AgCuHgGeS4 (#82) | M06-SX | cell volume per atom: 21.5 A^3/atom
TaIr5Al4 (P4/mmm) | GGA-PBEsol | cell volume per atom: 13.8 A^3/atom
AgPbTeF (#129), at a pressure of 3 GPa | HSE06 hybrid DFT | calculated E_gap: 1.41 eV
ordered ReS0.75Se1.25 (#156) | r2SCAN+D3(BJ) (remark: doubtful: a missing or small moment may come from starting with too little spin, or none) | density: 8.807 g/cm³ | a-axis lattice constant: 3.306 Å
CsAlF4 (#123) | r2SCAN meta-GGA | εs: 6.4
In4AlGaAs4Sb2 (#1) | GGA-PBEsol (remark: without LO-TO splitting) | maximum zone-center phonon frequency (no LO-TO splitting): 332 cm-1
HfZnIn (#194) | GGA-PBEsol | (ρλ)_ab: 38.77 10⁻¹⁶ Ω m² | ρ0λ along c: 10.65 10⁻¹⁶ Ω m² | polycrystalline Poisson's ratio ν (Hill average): 0.251 | aggregate compressional wave velocity VP: 4.336 km/s | aggregate shear-wave velocity VS: 2.499 km/s | ΘD (elastic): 311.9 K
TiVGe (#139), uniaxially strained by +0.5% along [100] | MACE-MPA-0 (machine-learned potential) | total energy per atom referenced to zero strain: 0.131 meV atom⁻¹ | longitudinal stress in uniaxial tension (+) or compression (−): 0.565 GPa
AgCuBi (#107) | MS-PBEl | average DOS within approximately ±0.2 eV of the Fermi level: 0.284 states/eV per atom | ⟨vF⟩: 11.00 10⁵ m/s
Si7C (#115), +1% biaxial strain parallel to (001) | optB88-vdW | average DOS within approximately ±0.2 eV of the Fermi level: 0.027 states/eV per atom | total energy per atom referenced to zero strain: 2.048 meV atom⁻¹ | ⟨σ∥⟩ (tension positive): 1.771 GPa
CdHg4SeTe4 (R3m), +3% biaxial strain in the (11-20) plane | GGA-PBEsol | wavenumber of the lowest-lying optical phonon at the Brillouin zone centre (negative if imaginary): 17.98 cm-1
PtNi3O6 (R3), +3% biaxial strain in the (0001) plane | r2SCAN meta-GGA | calculated min. direct gap: 0.687 eV
CaGaN (P4/nmm) | GGA-PBEsol | average DOS within approximately ±0.2 eV of the Fermi level: 0.146 states/eV per atom | unscreened plasma energy averaged over polarisation directions: 4.167 eV | ħω_p,ab: 4.864 eV | ħω_p,c: 2.186 eV | product of resistivity and electron mean free path, averaged over directions: 24.62 10⁻¹⁶ Ω m² | (ρλ)_ab: 18.56 10⁻¹⁶ Ω m²
AuBiS2 (R-3m), +1.5% biaxial strain in the (0001) plane | N12 | wavenumber of the lowest-lying optical phonon at the Brillouin zone centre (negative if imaginary): 36.01 cm-1 | direction-averaged optical dielectric constant: 8.739 | mean long-wavelength refractive index: 2.956
TiPtHg (#129), applied [100]–[001] shear of +1.2% | r2SCAN meta-GGA | calculated E_gap: 0.00 eV
Ti2VSi2Ge (#65) | LAK (remark: doubtful: it includes the strain energy of another functional's geometry) | enthalpy of formation: -0.32 eV per atom
La2Pd2GeAs (#187), at a pressure of 2 GPa | r2SCAN+SOC | average DOS within approximately ±0.2 eV of the Fermi level: 0.540 states/eV per atom
PbGeCl2I2 (#2) | HSE06 hybrid DFT | calculated E_gap: 3.15 eV
GaCl3 (#2), at a pressure of 3 GPa | HSE06+D3 (remark: without LO-TO splitting) | maximum zone-center phonon frequency (no LO-TO splitting): 456 cm-1
L12 CrPt3 (#221) | GGA-PBEsol (remark: doubtful) | ⟨vF⟩: 2.991 10⁵ m/s
Ag2CdGeSe2Te2 (#5) | HSE06 hybrid DFT | calculated min. direct gap: 0.733 eV
epsilon-Cu3Sn (#59), applied [010]–[100] shear of +1.5% | r2SCAN meta-GGA | nearest-neighbor distance averaged over all atoms: 2.606 Å | shortest Cu–neighbor distance in the first coordination shell: 2.578 Å
ScTi2N3 (#71) | GGA-PBEsol | average DOS within approximately ±0.2 eV of the Fermi level: 0.341 states/eV per atom | Voigt–Reuss–Hill shear modulus: 190.3 GPa | modulus of elasticity (Hill average): 462.2 GPa | unscreened plasma energy averaged over polarisation directions: 6.184 eV | product of resistivity and electron mean free path, averaged over directions: 8.703 10⁻¹⁶ Ω m² | polycrystalline Poisson's ratio ν (Hill average): 0.214
C40 VSi2, -1% biaxial strain parallel to (11-20) | r2SCAN meta-GGA | wavenumber of the lowest-lying optical phonon at the Brillouin zone centre (negative if imaginary): 157.6 cm-1